First-principles data

Calculations on a C atom (bonded to 4 F) of intact adsorbed CF4 on monoclinic HfO2 with a fluorinated (001) face carrying bridging fluorine at an areal density of 7.6 nm⁻² (coverage 0.95 per nm²) with r2SCAN+rVV10 (remark: one of several forms of this termination; the surface is metastable, as it has a lower form) yield a min. C-F bond distance of 1.31 Å, a longest C–F bond length of 1.36 Å and a vertical offset Δz from the highest non-H atom of the pre-adsorption surface of 2.1 Å.